Simulation summary

Compound, Space group, Method, Result, observed
Sr5Al2Sb6, Pbam, HSE06, calculated Eg^dir 0.59 eV, -
KSnPS4, P21, r²SCAN, G 9 GPa; Young's modulus 22 GPa, -
LiVO3, Pbcn, r2SCAN+U, density 2.98 g/cm^3; energy above the convex hull of competing phases 6 meV/atom, "LiVO3 (C2/c): density = 3.005 g/cm³ (single crystal, Archimedes)"
cubic Pt19Ti13N6, "Pm-3m, No. 221", r²SCAN, density 14.22 g/cm^3; energy above the convex hull of competing phases 199 meV/atom; cohesive energy of the solid 6.25 eV atom⁻¹; total DOS at the Fermi energy 0.67 per eV per atom, -